1. cubic BaPt4Ga (F-43m): r2SCAN density of states N(E) averaged over approximately EF ± 0.2 eV 0.279 states/eV per atom
2. tetragonal In2B2AsSb3 (P-4m2): r2SCAN lowest zone-centre optic mode frequency (negative when imaginary) 29.56 1/cm
3. monoclinic SnSi2Ge3N8 (Pm): mBEEF calculated energy gap 2.7 eV
4. monoclinic Hf3Pt2 (C2/m): vdW-DF2 density of states N(E) averaged over approximately EF ± 0.4 eV 0.978 states/eV per atom
5. monoclinic In2PbBr2I2 (C2/m): PBEsol static dielectric constant κ 26
6. monoclinic Cs2SiGeH6 (Pm): r2SCAN heat of formation -0.2 eV/atom
7. Al4N3As (Cm): r2SCAN density of states N(E) averaged over approximately EF ± 0.4 eV 0.033 states/eV per atom, highest phonon frequency at q = 0 for the cell used in the calculation 647.9 1/cm
8. cubic NaBaLaWO6 (F-43m): vdW-DF2 heat of formation -3.0 eV/atom
9. CaPtPb2O6 (Cmmm), +1.5% uniaxial strain along [100]: HSE06 calculated energy gap 0.0 eV
10. tetragonal TaVWRu (P4mm), -4.5% uniaxial deformation along [110]: PET-MAD-S 1.6 (machine-learned potential) (remark: without LO-TO splitting) highest-frequency Γ mode without LO–TO splitting 288 1/cm
11. trigonal HgAlSI (P3m1): BEEF-vdW heat of formation -0.7 eV/atom
12. tetragonal LiCa2NS (P4/mmm): PET-OMat-S (machine-learned potential) lowest zone-centre optic mode frequency (negative when imaginary) 86.33 1/cm
13. ScAu4Zn3 (P4/mmm): r2SCAN calculated energy gap 0.0 eV
14. Ba3Sr3P3I2Cl (Cm): PBEsol orientationally averaged electronic relative permittivity εr,∞ 5.956, static refractive index n(0) averaged over directions 2.441
15. WC-type MoC, under biaxial strain of +2% in the (0001) plane: TM volume per atom 11 Å^3/atom
16. FePt2Mn (C2/m): MACE-MPA-0 (machine-learned potential) volume per atom 14 Å^3/atom